Calculated properties

formula; symmetry; theory; theoretical band gap [eV]
SrCuCrAs2; I-4m2, no. 119; HSE06 hybrid DFT; 0.00